Co(0001) with 1.2×10¹⁴ F/cm² on its terrace, etch step *Co + *F → CoF(g) (the Co is an adatom, and takes F from the terrace), 0.84 nm² surface cell by RPBE//r2SCAN+rVV10 (remark: not checked against measurements; its electronic state is in doubt; the open-shell product is less sure) -> negative of the adsorption energy of the gaseous product in its most stable adsorbed form found 3.26 eV
V_Al near the Al₂O₃/Al₀.₂₅Ga₀.₇₅N(0001) interface, 0.8 Å into Al₀.₂₅Ga₀.₇₅N from interface 1, Ga-face Al₀.₂₅Ga₀.₇₅N (0001) / Al₂O₃, mixed 3 N, 1 O coordination by DFT-HSE06 (remark: one site in one model) -> total spin magnetization in charge state -3 0.00 μB, min. O-N distance across vacancy (charge state -3) 3.29 Å
thermal ALD of Ti₅Si₃ on Si/Ti-terminated Ti₅Si₃(0001) using TiF₄ and then Si₂H₆, doses: 10 Pa for 2 s then 100 Pa for 10 s, with 5 s purges by a mean-field microkinetic model on optB88-vdW//rev-vdW-DF2 (worse than guessing on published processes) (remark: this model missed its lab check; some by-products' volatility is assumed; no growth of Ti5Si3, with solid TiF3 favoured; that may be false, as this functional puts deposition too far uphill) -> net number of Si atoms deposited per unit area per cycle at 100 °C 0.00 atoms/nm², net number of Ti atoms deposited per unit area per cycle at 100 °C 0.00 atoms/nm²
reaction Ru(acac)* → Ru* + acac* on Al/Ru-terminated RuAl(110), acac: acetylacetonate by r2SCAN+rVV10//rev-vdW-DF2 (remark: the same calculation in rev-vdW-DF2 missed its lab check; the slab's lower magnetic state isn't used) -> activation energy (E_a) relative to the adsorbed reactant state 0.59 eV
(101)-oriented alpha-cristobalite SiO₂ with 4.9 Q3 Si-OH surface sites per nm², band of the symmetric C-H stretch of CH3 bonded to Al (one mode per cell) at the reacting site after the step O-SiMe3* + AlMe2(OiPr) → O-AlMe(OiPr)* + SiMe4 (earlier: SiMe3(NMe2) binds at O-H and loses NMe2 as HNMe2), cell area 1.6 nm² by r2SCAN+rVV10 (remark: the product may have lower forms) -> d_avg of the bonds involved in the stretching mode 1.096 Å, bond-parallel Cartesian force constant k_∥ between the two bonded atoms 29.7 eV/Å²
Ru(dmpd)2 adsorbed on Ru(0001), dmpd: 2,4-dimethylpentadienyl by r2SCAN+rVV10//rev-vdW-DF2 (remark: the same calculation in rev-vdW-DF2 missed its lab check on binding energies) -> adsorption Gibbs free energy ΔG_ads(T, p) at T = 200 °C and p = 10 Pa, harmonic approximation -0.71 eV, adsorption Gibbs free energy ΔG_ads(T, p) at T = 300 °C and p = 10 Pa, harmonic approximation -0.43 eV, adsorption Gibbs free energy ΔG_ads(T, p) at T = 400 °C and p = 10 Pa, harmonic approximation -0.16 eV
amorphous phase of In-Ga-Zn-O with 1:3:2 cation stoichiometry, O atom (bonded to 1 Ga and 2 Zn; 3.31 Å from the defect) at interstitial H (charge +1; as a hydroxyl; nearest metals Ga at 2.3 Å, Zn at 2.4 Å, Zn at 2.4 Å, Ga at 2.7 Å and Zn at 2.7 Å) by DFT-r2SCAN (remark: such values missed their lab check; a learned potential made the glass) -> ¹⁷O C_Q 4.09 MHz, asymmetry parameter η of the electric field gradient tensor 0.63
amorphous InGaZnO₄ slab bearing 6.9 OH per square nanometer of surface, band of the bend of OH bonded to Ga and In (the higher in wavenumber of 2 such; one mode per cell) at the reacting site before the step O-SiH2(NHtBu)* + H2O → O-SiH2(OH)* + tBuNH2 (earlier: SiH2(NHtBu)2 binds at O-H and loses NHtBu as tBuNH2), cell area 1.2 nm² by r2SCAN+rVV10 (remark: not checked against measurements; one small patch, and a learned potential made the glass) -> IR band intensity per simulation cell (electric field along the surface normal) 4.9 km/mol
otherwise H-terminated Si(111), reaction Si3H8(g) → Si2H5* + SiH3* (dissociative adsorption) at two neighbouring top atoms (bare Si and bare Si), 1.15 nm² surface cell by rev-vdW-DF2//r2SCAN+rVV10 (remark: not checked against measurements) -> pre-reaction adsorption energy, negative when bound -0.66 eV, energy of the product relative to the separated reactants -2.89 eV
amorphous InGaO_x (In/Ga = 2/1), O atom (bonded to 2 In and 1 Ga; 3.16 Å from the defect) at an O vacancy holding two H (charge +2; as one H on metal and a hydroxyl; the missing O was bonded to 2 In and 2 Ga; nearest metals Ga at 1.9 Å, In at 2.2 Å, In at 2.3 Å, Ga at 3.3 Å and Ga at 3.5 Å) by DFT-r2SCAN (remark: not checked against measurements; a learned potential made the glass; without the cell's charged background, about 0.2 eV higher per unit of positive charge; with the core hole its sign may differ) -> initial-state O 1s core-level shift (CLS) from the mean O binding energy in the defect-free film 0.04 eV, initial-state chemical shift of the O 1s XPS binding energy from the same atom's defect-free value 0.05 eV
amorphous InZnO_x (In/Zn = 1/2), O atom (bonded to 1 In and 3 Zn; 3.04 Å from the defect) at interstitial H (charge +1; as a hydroxyl; nearest metals Zn at 2.4 Å, Zn at 2.5 Å, Zn at 2.6 Å, In at 2.7 Å and Zn at 3.0 Å) by LAK on r2SCAN geometries (remark: such values missed their lab check; a learned potential made the glass) -> ¹⁷O C_Q -1.80 MHz
the reaction Al(C2H5)2(EtCp)* → Al(C2H5)(EtCp)* + C2H5* on Al-terminated NiAl(100) by harmonic transition-state theory on r2SCAN+rVV10//rev-vdW-DF2 (remark: the same calculation in rev-vdW-DF2 missed its lab check on barriers; an adsorbate's ring lies on the surface, and has nearly left its metal) -> log10 of the forward rate coefficient in s⁻¹ at 200 °C 7.2, log10 of the forward rate coefficient in s⁻¹ at 300 °C 8.2, log10 of the forward rate coefficient in s⁻¹ at 400 °C 8.9, log10 of the reverse reaction rate per site in s⁻¹ at unit coverages and 300 °C 5.0
antiparallel bilayer of GaSe-type InS midway between AbbA BaaB and AbbA CbbC stacking, bottom-up stacking notation, uppercase anions by optB86b-vdW (remark: not checked against measurements) -> energy relative to AbbA BaaB stacking 17.89 meV per unit cell, d_int (distance between the layers' facing atomic planes) 3.080 Å
HfZrO₄ [P-1], rhodium atom occupying a zirconium lattice site, alloy with ordered site occupancies by r2SCAN with HSE06 band edges (remark: less sure for a partly filled d or f shell; the host's gap may be too narrow) -> charge-state transition level (1−/3−) referenced to the VBM 4.06 eV, charge-state transition level (1−/3−) under the CBM 1.32 eV
Mo(110) with no preadsorbed species, band of the antisymmetric C-H stretch of CH3 bonded to N (2 modes per cell) at the reacting site after the step NMe2* → MeN=CH2* + H* (earlier: NMe2 is adsorbed alone), cell area 1.1 nm² by r2SCAN+rVV10 (remark: the product may have lower forms) -> d_avg of the bonds involved in the stretching mode 1.095 Å, bond-parallel Cartesian force constant k_∥ between the two bonded atoms 29.1 eV/Å²
reaction Cu(hfac)(cod)* → Cu(hfac)* + cod* on Al-terminated θ-CuAl2(001) precovered with 13.7 H per nm², 1.83 nm² cell, cod: 1,5-cyclooctadiene, hfac: hexafluoroacetylacetonate by r2SCAN+rVV10//rev-vdW-DF2 (remark: the same calculation in rev-vdW-DF2 missed its lab check on clean surfaces' barriers; the surface itself rearranges; the layer rearranges into a higher form than its reference, and a lower one may exist; an adsorbed state may be short-lived; it may split as it lands; the barrier may be too high, as the path starts above the reactants' lowest state; may include a further rebuilding of the surface; the path may rise further; only an estimate, as no saddle converged; further bonds break past the saddle) -> activation energy (E_a) relative to the adsorbed reactant state 1.32 eV
amorphous GaZnO_x (Ga/Zn = 1/1), Zn atom (neighbours O at 1.97, 2.00 and 2.06 Å; H at 1.58 Å; nearest metal Zn at 2.78 Å; 1.58 Å from the defect) at an O vacancy holding one H (charge +1; as H on metal; the missing O was bonded to 1 Ga and 2 Zn; nearest metals Zn at 1.6 Å, Zn at 1.9 Å, Ga at 2.8 Å, Ga at 3.2 Å and Ga at 3.4 Å) by LAK ΔSCF on r2SCAN geometries (remark: not checked against measurements; a learned potential made the glass; includes a lasting rearrangement of the glass; without the cell's charged background, about 0.2 eV higher per unit of positive charge) -> ΔE_B(Zn 2p) with respect to the pristine-film Zn average 0.35 eV
one gallium atom on an unsupported InSe monolayer with one selenium vacancy on the upper side, relaxed adsorption geometry, approach from above, periodic sheet of 63 atoms by HSE06+rVV10 on r2SCAN+rVV10 geometries -> absolute HOMO level on the vacuum scale, atom side -4.90 eV, ε_LUMO relative to E_vac on the atom's side -4.23 eV
gas-phase protolysis Pt(CH3)2(NH2)Cp + NH3 → Pt(CH3)(NH2)2Cp + CH4 by CCSD(T)//ωB97X-D3(BJ) (remark: the same calculation in ωB97M-V missed its lab check on transition metals' reaction enthalpies) -> molar reaction enthalpy Δ_rH at T = 298 K 30.5 kJ mol⁻¹
wurtzite AlN with Mg and Hf substituting for 25% and 25% of all cations, respectively, and occupying entire [0001] cation columns, variable-cell relaxation to zero stress, Al₂₄Mg₁₂Hf₁₂N₄₈ supercell, single-domain state by DFT-HSE06 (remark: not checked against measurements) -> C11 292 GPa, C12 146 GPa, C13 120 GPa, C33 199 GPa, C44 108 GPa
rutile GeO₂ (P42/mnm) with Ta at 6.25% of the Ge positions and a dopant density of 2.2 × 10²¹ /cm³, neutral dopants in a periodic supercell, undoped r2SCAN lattice parameters, without SOC by DFT-r2SCAN (remark: not checked against measurements; dopant states pin the Fermi level, so the carrier count is an estimate) -> E_F − E_C (rigid-band approximation, undoped host at the same electron concentration) 0.397 eV, DOS at the Fermi level in the rigid-band approximation (undoped host, same electron density) 7.5e+20 per eV per cm³
Mg₃CdTe₄ [P-43m], tin atom occupying a tellurium lattice site, alloy with ordered site occupancies by G0W0 from r2SCAN + r2SCAN+rVV10 relaxation energies (remark: spin-orbit coupling matters here, and is left out; a charge may not be stable; the host's gap may be too narrow; not converged with the cell's size; not checked against measurements) -> charge-state transition level (1−/2−) referenced to the VBM 2.85 eV
gaseous [InBr3]2, name: indium tribromide dimer by G0W0@ωB97X-D3(BJ)//ωB97X-D3(BJ) (remark: not checked against measurements) -> binding energy of occupied level 14, counted from the highest, with levels of like energy grouped 26.1 eV, binding energy of occupied level 15, counted from the highest, with levels of like energy grouped 26.2 eV, binding energy of occupied level 16, counted from the highest, with levels of like energy grouped 26.3 eV, binding energy of occupied level 17, counted from the highest, with levels of like energy grouped 26.5 eV
Hf₂Si₂O₅N₂ glass, reaction Si-O + NH3 → Si-NH2 + H-O of one molecule with one Si-O bond, at one 1.61 Å bond picked for a low product, with the attacked Si bonded to 3 O and 1 N, and the leaving O to 1 Si and 1 Hf at an angle of 97° to the bond by rev-vdW-DF2 on r2SCAN+rVV10 geometries (remark: barely checked against measurements; a learned potential made the glass; other bonds change too; probably about 0.2 eV too low, to judge by coupled cluster on molecules; the search is unsure in glasses with a metal; the highest of 2 saddles; includes the molecule's move from another atom, where it may react more easily) -> E_a (from the molecule's lowest state next to the bond) 1.15 eV
Be/Sn co-substituted AlN in the layered hexagonal phase, kept flat, with cation-site fractions of 8.33% and 8.33%, respectively, zero stress, one Al₄₀Be₄Sn₄N₄₈ special quasirandom structure (SQS) by r2SCAN+rVV10 (remark: not checked against measurements) -> a 3.284 Å, cell length c 4.277 Å
β-Ga2O3 [C2/m], N on O's site next to a vacancy of O, on the O site with 4 Ga neighbours at a mean 2.01 Å and the O site with 3 Ga neighbours at a mean 1.87 Å, net spin 1 μB at charge +2 and 0 μB at charge +1, in a metastable form at charge +1 by DFT-r2SCAN (remark: such barriers missed their lab check, and real ones can be far lower) -> classical electron-capture energy barrier from the crossing of the configuration-coordinate curves, initial charge +2 0.08 eV, electron capture barrier from Marcus theory (initial charge state +2) 0.07 eV
zinc-blende GaP [F-43m], Si on Ga's site next to Si on Ga's site, charge +1, spin 1/2, about C2v symmetry, nucleus: Si with 4 P at 2.28 to 2.31 Å, part of the defect and with the most spin, mean of 2 alike by PBEsol on HSE06 geometries (remark: the isotropic part lacks core polarization) -> ²⁹Si isotropic hyperfine coupling constant -270 MHz, A_dip(²⁹Si) (A∥ = A_iso + 2A_dip) -9.47 MHz
hexagonal La₂O₃, lithium atom occupying a lanthanum lattice site by r2SCAN with HSE06 band edges (remark: a further charge may be stable) -> most positive stable charge state 0.00 e, lowest stable charge state -2 e
monoclinic HfO₂ [P2₁/c], interstitial copper atom adjacent to a lanthanum atom occupying a hafnium lattice site, defect charge of 0 by DFT-r2SCAN (remark: such values missed their lab check, which had only other elements; the frozen core may make Hf's shifts 10 to 20% too large) -> initial-state Hf 4f BE shift vs. pristine bulk (one atom, 2.7 Å from defect center) -0.09 eV, initial-state Hf 4f BE shift vs. pristine bulk (one atom, 2.8 Å from defect center) -0.01 eV, initial-state Hf 4f BE shift vs. pristine bulk (one atom, 3.1 Å from defect center) -0.20 eV
hafnon (HfSiO₄), oxygen vacancy adjacent to a silicon-on-hafnium antisite, charge -1, spin 1/2, about C1 symmetry, nucleus: Hf with 7 O at 2.06 to 2.32 Å, 3.92 Å from the atom with the most spin by r2SCAN on HSE06 geometries (remark: the isotropic part lacks core polarization) -> ¹⁷⁷Hf Fermi contact hyperfine interaction 2.54 MHz, ¹⁷⁷Hf anisotropic hyperfine parameter b (A∥ = a + 2b) 0.72 MHz
AlN(10-10) passivated with a single OH on every outermost Al and a single H on every outermost N, etch step *Al + *NH2 + HF(g) → *Al-F + NH3(g) (HF turning NH2 into NH3; once the site has reacted with 1 HF), 0.93 nm² surface cell by rev-vdW-DF2//r2SCAN+rVV10 (remark: not checked against measurements; the surface is metastable, as it has a lower form) -> initial-state adsorption energy E_ad (negative for binding) -0.72 eV, net energy change from isolated reactants to isolated products -1.26 eV, net energy change from separated reactants to separated products at the best site located -1.26 eV
polar Pca2_1 Hf₀.₅Zr₀.₅O₂(001) slab between the Ta faces of two TaN(111) electrodes shorted together, 8 cation planes thick, ordered alloy, rock-salt TaN strained to fit the film, abrupt single-domain model, polarization counted from cubic fluorite, with 1/2 O removed and 1/2 N added for each outermost cation at its top interface, polarized toward the top interface by LDA on r2SCAN+rVV10 geometries (remark: not checked against measurements; an electrode reconstructed; a band edge is near the Fermi level in r2SCAN+rVV10, so carriers may spill into the film; electrons in the film probably pin an interface's barrier; an electrode reconstructed in the reference capacitor) -> shift in the top-electrode electron injection barrier, referenced to the stoichiometric interface -1.37 eV